First-principles data

Crystal; Case; Theory; ¹⁷O A-tensor eigenvalue of smallest magnitude [MHz]; Oxygen-17 hyperfine interaction tensor eigenvalue with the middle absolute value [MHz]; ¹⁷O principal hyperfine coupling constant (largest in magnitude) [MHz]; A_iso^core(¹⁷O) [MHz]
alpha-quartz SiO₂; Ir substituting for Si (Ir_Si), charge -1, spin 1, about C2 symmetry, nucleus: O with 2 Si at 1.60 to 1.62 Å, 4.34 Å from the atom with the most spin, mean of 2 alike; HSE06; -0.77; -0.89; -1.96; 0.20